First-principles data

BaSrH3NO6 (P-6); PBE+D3 (remark: doubtful: the cell and its end members may not have kept one structure); alloy formation enthalpy from the P-62m parent compounds Ba2H3NO6 and Sr2H3NO6 3.275 meV per atom